DFT-r2SCAN run on Zr2CuP [Amm2], neutral Zr-on-Cu antisite, 28-atom cell finished: largest shift of a host atom = 0.163 Å
DFT-PBEsol run on CaV4O8 [P1], neutral V vacancy (site 2 of 4), 26-atom cell (remark: doubtful: it relaxed to a cell whose proportions differ from the given one's by over 8%) finished: density of states within about 0.4 eV of the Fermi level = 0.425 states/eV per atom, spin polarisation near the Fermi level = 73.62 %, net spin moment of the cell = 7 μB, largest spin moment on one atom = 1.069 μB
DFT-r2SCAN run on rutile chromium dioxide(100) [P42/mnm, no. 136], 11.0 Å film finished: calculated band gap = 0.00 eV
optPBE-vdW run on β-diniobium carbide finished: density of states within about 0.4 eV of the Fermi level = 0.507 states/eV per atom
DFT-HSE06 run on V3Cr3Ge2(10-10) [R32, no. 155], 3.8 Å film (remark: doubtful: it includes the strain energy of another functional's geometry) finished: surface energy = 2.56 J/m2
SevenNet-l3i5 (machine-learned potential) run on gamma-TaNO, Ir-for-Ta substitution (IrTa) (next to 3 N and 3 O), 1 in 12 finished: substitution energy = 6.76 eV
DFT-PBEsol run on Cd4HgS4Se(010) [Imm2, no. 44], 4.2 Å film finished: ionization energy = 5.60 eV
DFT-HSE06 run on CuPtF6(10-10) [R-3, no. 148], 5.8 Å film finished: largest spin moment on one atom = 0.933 μB
HSE03 run on RbAlPH(11-20) [P63mc, no. 186], 7.9 Å film finished: ionization energy = 3.85 eV
r2SCAN+rVV10 run on Ba4PdCuZn2(11-20) [P-6m2, no. 187], 11.2 Å film finished: work function = 2.59 eV
PET-OMAD-S (machine-learned potential) run on ZrCd [P4/nmm], (110) surface, 8.7 Å film finished: surface energy = 1.39 J/m2
DFT-PBEsol run on InGa3P3Sb [Pmm2, no. 25], As-for-Sb substitution (AsSb), 1 in 4 finished: substitution energy = -0.59 eV
DFT-r2SCAN run on Ta4InC2P [P-6m2, no. 187], neutral missing Ta atom (VTa) (site 2 of 2), 32-atom cell, from the pure elements finished: formation energy = 2.25 eV
DFT-HSE06 run on Ga3Al3As2Sb4 [Pm, no. 6], neutral Ga on the Sb site (GaSb) (site 3 of 4), 24-atom cell, from the pure elements (remark: doubtful: it includes the strain energy of another functional's geometry) finished: formation energy = 2.17 eV
CAM-B3LYP run on RbMgBi [P4/nmm, no. 129] finished: calculated band gap = 3.13 eV
DFT-r2SCAN run on AgCu5P [P4/mmm, no. 123], neutral Cu on the P site (CuP), 28-atom cell finished: density of states within about 0.4 eV of the Fermi level = 0.316 states/eV per atom
HISS run on Ge10Si5C [P1] (remark: doubtful: the average over energy may be far from the value at the Fermi level itself, and can even change the other way) finished: density of states within about 0.4 eV of the Fermi level = 0.020 states/eV per atom
DFT (LDA) run on Nb6PtAl [Pm-3, no. 200], Ga-for-Al substitution (GaAl), 1 in 4 (remark: doubtful: it includes the strain energy of another functional's geometry) finished: substitution energy = -0.06 eV
DFT-PBEsol run on ZrRu2Sn [P4/mmm, no. 123], neutral Ru on the Sn site (RuSn), 32-atom cell, from the pure elements finished: formation energy = 2.27 eV
DFT-HSE06 run on PdAgSn2, (11-20) film, about 10 Å thick, with Ga for the outermost Sn finished: density of states within about 0.2 eV of the Fermi level = 0.398 states/eV per atom
WC run on Zn2Sn2PBiSb2 [C2, no. 5] finished: density of states within about 0.4 eV of the Fermi level = 0.077 states/eV per atom
r2SCAN+SOC run on Ba5AgZn4(101) [P4/mmm, no. 123], 11.8 Å film (remark: doubtful: it includes the strain energy of another functional's geometry) finished: surface energy = 0.59 J/m2
DFT-HSE06 run on NiCu4(101) [I4/mmm, no. 139], 7.4 Å film finished: work function = 4.37 eV
DFT-HSE06 run on InAl2N3 [Cc, no. 9] finished: calculated smallest direct gap = 3.313 eV